Computed values

| Crystal | Symmetry | Case | Theory | E_vac − E_VBM [eV] |
|---|---|---|---|---|
| MnBi2Te4 | No. 166 | 2D sheet, number of layers: 2 | PBE+D3(BJ) | 4.6 |